Computed values

Crystal, Symmetry, System, Method, Remark, Result
an adlayer of OH on Al/Cu-terminated θ-CuAl2(101), -, 1.41 nm² cell, rev-vdW-DF2, the surface itself rearranges, work function (8.5 per nm²) 3.27 eV; mean Bader charge per adsorbate (8.5 per nm²) -0.93 e
cubic platinum, Fm-3m, "free-standing (111) nanofilm (thickness 0.68 nm), 3 atomic planes, ordered array of 7.5 O adatoms per nm² on the upper surface", r2SCAN on rescaled PBEsol geometries, this method missed its lab check on elements' work functions, work function (mean of the top and bottom faces) 6.02 eV